Zn4CdSe5 (I-4m2), -3% biaxial strain in the (100) plane, other dimensions held by PBEsol => mean distance to the nearest neighbour 2.412 Å, shortest distance from Se to its first shell of neighbours 2.390 Å, longest distance from Se to its first shell of neighbours 2.565 Å